DFT results

Within HSE06, the Hᵢ–W_{Hf} complex in m-HfO₂ (charge +1, spin 1, about C1 symmetry, nucleus: O with 1 H at 0.98 Å, 1 W at 2.15 Å and 2 Hf at 2.20 to 2.25 Å, 2.15 Å from the atom with the most spin) is found to have a p-projected spin magnetization within the atom's PAW sphere of -0.001 electrons.
Li_{Ga} in monoclinic Ga₂O₃ (charge +1, spin 3/2, on the Ga site with 4 O at a mean 1.84 Å, about Cs symmetry, nucleus: O with 1 Li at 1.93 Å and 2 Ga at 2.03 Å, with the most spin) was studied in HSE06 (remark: the ground state is unsure), where its p-projected spin magnetization within the atom's PAW sphere equals 0.730 electrons.
Within HSE06, the N_{O}–Cl_{O} complex in baddeleyite (ZrO₂) (charge +3, spin 1/2, on the O site with 3 Zr at a mean 2.09 Å and the O site with 3 Zr at a mean 2.09 Å, about C1 symmetry, nucleus: N with 1 O at 1.37 Å and 2 Zr at 2.15 to 2.26 Å, part of the defect and with the most spin) is found to have a p-projected spin magnetization within the atom's PAW sphere of 0.511 electrons.
The Hᵢ–Li_{Al} complex in AlN (charge 0, spin 1/2, about Cs symmetry, nucleus: N with 4 Al at 1.88 to 1.90 Å, 2.9 Å from the atom with the most spin, mean of 2 alike) was studied in HSE06, where its p-projected spin magnetization within the atom's PAW sphere equals 0.033 electrons.
Within HSE06, Al on Hf's site next to Sc on Hf's site in HfZrO4 (Pc) (polar orthorhombic phase, Hf and Zr in alternate (001) planes, charge -1, spin 1/2, about C1 symmetry, nucleus: O with 1 Sc at 2.04 Å, 1 Zr at 2.11 Å and 1 Hf at 2.16 Å, 2.81 Å from the atom with the most spin) (remark: this charge is never the stable one) is found to have a p-projected spin magnetization within the atom's PAW sphere of 0.030 electrons.
Ni_{Sn} in cassiterite (SnO₂) (charge -1, spin 3/2, about D2h symmetry, nucleus: O with 1 Ni at 2.03 Å and 2 Sn at 2.03 to 2.04 Å, 2.03 Å from the atom with the most spin, mean of 4 alike) was studied in HSE06 (remark: the ground state is unsure), where its p-projected spin magnetization within the atom's PAW sphere equals 0.097 electrons.
Within HSE06, the Ca_{Al}–C_{Al} complex in corundum (Al₂O₃) (charge -1, spin 1/2, about C1 symmetry, nucleus: O with 3 Al at 1.78 to 1.85 Å, 2.48 Å from the atom with the most spin) is found to have a p-projected spin magnetization within the atom's PAW sphere of 0.020 electrons.
Ni_{Ti} in anatase (TiO₂) (charge +1, spin 1/2, about Cs symmetry, nucleus: O with 3 Ti at 1.92 to 2.00 Å, 2.74 Å from the atom with the most spin, mean of 2 alike) was studied in HSE06 (remark: a lower, rearranged state exists), where its p-projected spin magnetization within the atom's PAW sphere equals 0.026 electrons.
The Fe_{Ga}–As_{N} complex in GaN (charge -1, spin 2, about C1 symmetry, nucleus: N with 4 Ga at 1.95 to 1.98 Å, 2.69 Å from the atom with the most spin) was studied in HSE06, where its p-projected spin magnetization within the atom's PAW sphere equals 0.018 electrons.
The V_{B}–C_{B} complex in hexagonal BN (at the measured lattice, charge -1, spin 1/2, about Cs symmetry, nucleus: N with 2 B at 1.38 to 1.40 Å, 2.52 Å from the atom with the most spin) was studied in HSE06, where its p-projected spin magnetization within the atom's PAW sphere equals 0.305 electrons.
Within HSE06, Sn on La's site in hexagonal La2O3 (P-3m1) (charge 0, spin 1/2, about C3v symmetry, nucleus: O with 5 La at 2.42 to 2.83 Å, 3.21 Å from the atom with the most spin, mean of 3 alike) (remark: this charge is never the stable one) is found to have a p-projected spin magnetization within the atom's PAW sphere of 0.020 electrons.
Within HSE06, Co_{Ga} in InGaZnO₄ (P2/m, monoclinic) (Ga and Zn ordered in rows, charge -1, spin 3/2, about Cs symmetry, nucleus: O with 2 Zn at 1.94 Å, 1 Co at 2.00 Å and 1 Ga at 2.01 Å, 2.0 Å from the atom with the most spin) is found to have a p-projected spin magnetization within the atom's PAW sphere of 0.039 electrons.
Within HSE06, the Sn_{In}–C_{O} complex in bixbyite In₂O₃ (charge 0, spin 1/2, on the In site with 6 O at a mean 2.18 Å, about C1 symmetry, nucleus: O with 4 In at 2.16 to 2.21 Å, 2.91 Å from the atom with the most spin) is found to have a p-projected spin magnetization within the atom's PAW sphere of 0.034 electrons.
The N_{O}–Li_{Mg} complex in MgO (charge 0, spin 1, about C2v symmetry, nucleus: N with 5 Mg at 2.19 to 2.25 Å and 1 Li at 2.28 Å, part of the defect and with the most spin) was studied in HSE06, where its p-projected spin magnetization within the atom's PAW sphere equals 1.057 electrons.
Within HSE06, the Zr_{Y}–Ca_{Y} complex in cubic Y₂O₃ (charge +1, spin 1/2, on the Y site with 6 O at a mean 2.28 Å and the Y site with 6 O at a mean 2.28 Å, about C1 symmetry, nucleus: O with 3 Y at 2.24 to 2.29 Å and 1 Ca at 2.35 Å, 2.95 Å from the atom with the most spin) is found to have a p-projected spin magnetization within the atom's PAW sphere of 0.022 electrons.
Within HSE06, the S_{O}–Al_{Si} complex in alpha-quartz SiO₂ (P3₂21, trigonal) (charge 0, spin 1/2, about C1 symmetry, nucleus: O with 2 Si at 1.59 to 1.62 Å, 3.02 Å from the atom with the most spin) is found to have a p-projected spin magnetization within the atom's PAW sphere of 0.022 electrons.